Compound & Symmetry & Theory & Theoretical bandgap energy [eV] \\
\hline
Sc2In2S & R-3m & r²SCAN+rVV10 & 0.0 \\
Ti5S8 & C2/m & r2SCAN & 0.0 \\
AgCuInGaSe4 & I-4 & HSE06 & 1.0 \\
BiAlO3 & Pmc21 & DD-RSH-CAM with spin-orbit coupling & 3.5 \\